| Crystal | Space group | Theory | Remark | Formation energy referenced to the I-42m phases of Zr3Ni4Bi2Sb2 and Zr3Ni4As2Sb2 [meV atom⁻¹] |
|---|---|---|---|---|
| Zr3Ni4BiAsSb2 | I222 | r2SCAN0 | doubtful: it includes the strain energy of another functional's geometry | 11.40 |